Computed values

formula; symmetry; functional; remark; bulk resistivity at room temperature [uOhm cm]
NbW; Amm2, no. 38; DFT-r2SCAN; -; 6
La2Ir3Ga; R-3m, no. 166; DFT-PBEsol; -; 35
ZrTaRu2; Fm-3m, no. 225; DFT-PBEsol; doubtful: two programs disagree under PBEsol; 34
Ca2Pd2Mg; Immm, no. 71; DFT-PBEsol; -; 7
IrRh3; Pmmm; DFT-r2SCAN; -; 6
TaTi3Mo4; Pmmm, no. 47; DFT-PBEsol; -; 28
Lu4CNO2; I4/mmm; DFT-r2SCAN; -; 18
D019 Ti3In; P63/mmc; DFT-r2SCAN; -; 68
IrPd7; Fm-3m, no. 225; DFT-r2SCAN; -; 16
Ta2NbN3; P-62c; DFT-r2SCAN; -; 12
TaS; Cm, no. 8; DFT-PBEsol; doubtful; 48
Hf4AgGaN2; P-6m2, no. 187; DFT-r2SCAN; -; 36